## orthorhombic FeNbB2 (Pnma, no. 62)
r2SCAN results
shear modulus: 154 GPa
Young's modulus: 376 GPa

## TiMoMn2Si2 (Pmc21)
r2SCAN results
formation energy: -0.5 eV per atom

## orthorhombic WTa5As3 (Pnnm, no. 58)
r2SCAN results
magnetic moment: 0.0 μB per atom

## tetragonal U2RbO6 (P4mm, no. 99)
r2SCAN results
largest atomic moment: 0.92 μB
magnetisation: 0.00 T
lead of parallel spins over the best other order: -12 meV per magnetic atom

## monoclinic NbCuO4 (P21/m, no. 11)
r2SCAN results
largest atomic moment: 0.86 μB
magnetisation: 0.31 T

## Si3S7 (P-1)
r2SCAN+rVV10 results
volume: 25 Å³ per atom

## triclinic ordered TlSbTe0.25S1.75 (P1, no. 1)
vdW-DF-cx results
volume: 27 Å³ per atom

## rhombohedral AlK2SiB6 (R3m, no. 160)
r2SCAN results
volume: 14 Å³ per atom

## tetragonal HgMn4 (I4/m, no. 87), double counting: fixed, bands: pbesol, kelvin: 600
PBEsol+DMFT at 600 K with a fixed double counting results
magnetic ions' share of the states at the poorer edge of the gap by DMFT, taken as 0 if there is no gap or a wide band sets it: 0.00 %
mean lasting moment of the Mn atoms by DMFT: 3.57 μB

## orthorhombic IrMnB (Amm2, no. 38)
r2SCAN results
volume: 12 Å³ per atom

## β-GeSe2 (P21/c)
r2SCAN+rVV10 results
volume: 29 Å³ per atom

## trigonal CoC (P-3m1, no. 164)
r2SCAN+rVV10 results
formation energy: 0.0 eV per atom

## tetragonal CuPd3Ni4 (P4mm, no. 99)
PBEsol+DMFT at 600 K with a fixed double counting results
magnetic ions' share of the states at the poorer edge of the gap by DMFT, taken as 0 if there is no gap or a wide band sets it: 0.00 %

## hexagonal Mn3YB2 (P6/mmm, no. 191)
r2SCAN results
magnetic moment: 1.1 μB per atom

## monoclinic Co2CrVSi2 (P21/m, no. 11)
PBEsol results
largest atomic moment: 1.50 μB
magnetisation: 0.00 T
size of the spin polarisation at Fermi level: 0.00 %
lead of parallel spins over the best other order: -15 meV per magnetic atom

## tetragonal Al2FeGe (P4/nmm, no. 129), spin polarization neglected
r2SCAN results
volume: 14 Å³ per atom